otherwise adsorbate-free Si0.5Ge0.5(001) 2×1 surface, epitaxially strained to Si (−2.0%), reaction SiCl2* → SiCl* + Cl* (decomposition of an adsorbed fragment; the group's Cl moves to a surface Si atom that is two bonds from its site) bridging the two atoms of one dimer (Si and Si), in-plane supercell area 2.36 nm² / transition-state theory on RPBE//r2SCAN+rVV10 (remark: r2SCAN+rVV10 missed its lab check on barriers; may be too high, as neighbouring dimers tilt alike at a saddle; one random arrangement of the alloy) / log10 of the rate constant of crossing the barrier in s⁻¹ (400 °C) 9.4 / log10 of the rate constant of crossing the barrier in s⁻¹ (600 °C) 10.2 / log10 of the rate constant of crossing the barrier in s⁻¹ (800 °C) 10.7 / log10 of the rate constant of crossing the barrier in s⁻¹ (1000 °C) 11.0
hydroxylated α-Al2O3(0001) surface (15.3 bridging OH nm⁻²), reaction O-AlEt2* + H2O2 → O-AlEt(OEt)* + H2O (oxidant's insertion; following O-H* + AlEt3 → O-AlEt2* + C2H6; the grafted Al is bonded to one O and one OH of the surface), in-plane supercell area 1.37 nm² / transition-state theory on HSE06-D3(BJ)//r2SCAN+rVV10 (remark: not checked against measurements) / log10 of the rate constant of crossing the barrier in s⁻¹ (from the adsorbed state, 300 °C) 6.2 / log10 of the rate constant of crossing the barrier in s⁻¹ (from the adsorbed state, 400 °C) 7.1
otherwise adsorbate-free GaN(10-10) surface, reaction SiH3* → SiH2* + H* (decomposition of an adsorbed fragment; the group's H moves to a surface Ga atom that is three or more bonds from its site, and its Si atom bonds to a surface N atom that is two bonds from its site) at two bonded surface atoms (Ga-H and N-SiH3), in-plane supercell area 1.32 nm² / transition-state theory on RPBE//r2SCAN+rVV10 (remark: r2SCAN+rVV10 missed its lab check on barriers) / log10 of the rate constant of crossing the barrier in s⁻¹ (700 °C) 6.6 / log10 of the rate constant of crossing the barrier in s⁻¹ (900 °C) 7.6 / log10 of the rate constant of crossing the barrier in s⁻¹ (1100 °C) 8.3
OH/H-terminated Ge(100)-(2×1), one of each per dimer, with all OH groups on the same side of the dimer row, reaction O-H* + Ta(NMe2)5 → O-Ta(NMe2)4* + HNMe2 (first ligand exchange), in-plane supercell area 1.28 nm² / transition-state theory on HSE06-D3(BJ)//r2SCAN+rVV10 with a ωB97M-V cluster correction (remark: r2SCAN+rVV10 missed its lab check on barriers) / log10 of the rate constant of crossing the barrier in s⁻¹ (from the adsorbed state, 100 °C) 11.1 / log10 of the rate constant of crossing the barrier in s⁻¹ (from the adsorbed state, 200 °C) 11.4 / log10 of the rate constant of crossing the barrier in s⁻¹ (from the adsorbed state, 300 °C) 11.6 / log10 of the rate constant of crossing the barrier in s⁻¹ (from the adsorbed state, 400 °C) 11.7
SiO2(101) (α-cristobalite, 4.9 single silanols/nm²), reaction O-BCl2* + H2O2 → O-BCl(OOH)* + HCl (co-reactant's ligand exchange; following O-H* + BCl3 → O-BCl2* + HCl; the grafted B is bonded to one O of the surface), A_cell = 1.63 nm² / transition-state theory on HSE06-D3(BJ)//r2SCAN+rVV10 (remark: r2SCAN+rVV10 missed its lab check on barriers; the products lie above the transition state) / log10 of the rate constant of crossing the barrier in s⁻¹ (from the adsorbed state, 400 °C) 10.2
bare β-Mo2N(001), etch step *NH2 + *NH → *N + NH3(g) (NH3 forming from NH2 and a neighbouring NH; once the site has reacted with 3 HBr), 1.44 nm² cell / transition-state theory on rev-vdW-DF2//r2SCAN+rVV10 (remark: not checked against measurements; its electronic state is in doubt; other bonds change too; r2SCAN+rVV10's magnetism here may be an artefact; the initial surface may have a lower form; the surface is metastable, as it has a lower form) / log10 of the rate constant of crossing the barrier in s⁻¹ (25 °C) -14.3 / log10 of the rate constant of crossing the barrier in s⁻¹ (250 °C) -2.4 / log10 of the rate constant of crossing the barrier in s⁻¹ (600 °C) 4.0
bare bixbyite-type In2O3(111), ligand transfer O* + SOBr2 → O-SOBr* + Br*, which hands Br to a top In atom (originally bonded to 5 O), 1.78 nm² slab cell / transition-state theory on HSE06-D3(BJ)//r2SCAN+rVV10 (remark: not checked against measurements; the barrier may be largely the molecule's release from another site) / log10 of the rate constant of crossing the barrier in s⁻¹ (from the adsorbed state, 150 °C) 6.6 / log10 of the rate constant of crossing the barrier in s⁻¹ (from the adsorbed state, 250 °C) 7.8 / log10 of the rate constant of crossing the barrier in s⁻¹ (from the adsorbed state, 350 °C) 8.6
amorphous Si2N2O with NH2, OH and NH surface densities of 1.7, 3.4 and 3.4 nm⁻², respectively, etch step (*N)(*O)2SiF + HF(g) + H2O(g) → (*N)(*O)SiF2 + *OH + H2O(g) (HF breaking the Si-O back bond, with H2O as the proton's relay), Si with F at 1.59 Å, O at 1.62 and 1.62 Å and N at 1.70 Å in the initial state, 1.62 Å bond ruptured, 1.18 nm² per cell / transition-state theory on r2SCAN+rVV10 (remark: this method missed its lab check on barriers; a higher saddle may lie on the way; a lower path may exist; its edge-sharing tetrahedra may be unusually reactive; one patch of a glass that a learned potential made; one site of one small amorphous model; the surface is metastable, as it has a lower form) / log10 of the rate constant of crossing the barrier in s⁻¹ (from the adsorbed state, 25 °C) -23.7 / log10 of the rate constant of crossing the barrier in s⁻¹ (from the adsorbed state, 250 °C) -8.6 / log10 of the rate constant of crossing the barrier in s⁻¹ (from the adsorbed state, 600 °C) -0.6
TiN(111), with a full layer of NH in the places of the next N, reaction N-H* + WF6 → N-WF5* + HF (first ligand exchange), 0.93 nm² cell / transition-state theory on RPBE//r2SCAN+rVV10 (remark: r2SCAN+rVV10 missed its lab check on barriers; a higher saddle may lie on the way; a lower path may exist) / log10 of the rate constant of crossing the barrier in s⁻¹ (from the adsorbed state, 400 °C) -6.2
hydroxylated monoclinic HfO2(001), with 7.6 bridging OH per nm², reaction O-H* + Ta(NMe2)5 → O-Ta(NMe2)4* + HNMe2 (first ligand exchange), 1.06 nm² cell / transition-state theory on HSE06-D3(BJ)//r2SCAN+rVV10 (remark: r2SCAN+rVV10 missed its lab check on barriers; crowded by its periodic images) / log10 of the rate constant of crossing the barrier in s⁻¹ (from the adsorbed state, 100 °C) 10.5 / log10 of the rate constant of crossing the barrier in s⁻¹ (from the adsorbed state, 200 °C) 10.8 / log10 of the rate constant of crossing the barrier in s⁻¹ (from the adsorbed state, 300 °C) 11.1 / log10 of the rate constant of crossing the barrier in s⁻¹ (from the adsorbed state, 400 °C) 11.2
otherwise adsorbate-free InN(10-10) surface, reaction C2H5* + H* → C2H6(g) (recombinative desorption) at two bonded surface atoms (In-C2H5 and N-H), in-plane supercell area 1.61 nm² / transition-state theory on r2SCAN+rVV10 (remark: this method missed its lab check on barriers) / log10 of the rate constant of crossing the barrier in s⁻¹ (400 °C) -3.7 / log10 of the rate constant of crossing the barrier in s⁻¹ (550 °C) -0.6 / log10 of the rate constant of crossing the barrier in s⁻¹ (700 °C) 1.6
fluorinated C-type Y2O3(111), 9.3 F per nm², etch step *YF3 + *O + HF(g) + H2O(g) → *YF3-F + *O-H + H2O(g) (HF splitting its H-F bond over YF3 and O, with H2O as the proton's relay), A_cell = 1.94 nm² / transition-state theory on rev-vdW-DF2//r2SCAN+rVV10 (remark: not checked against measurements; the products lie above the transition state; the surface has many forms, and lower ones may exist) / log10 of the rate constant of crossing the barrier in s⁻¹ (from the adsorbed state, 25 °C) -2.0 / log10 of the rate constant of crossing the barrier in s⁻¹ (from the adsorbed state, 250 °C) 4.1 / log10 of the rate constant of crossing the barrier in s⁻¹ (from the adsorbed state, 600 °C) 7.4